Simulation summary

formula  space group  theory  cell volume per atom [Å^3/atom]
BPO3F2  Cc, monoclinic  DFT (r2SCAN)  11.4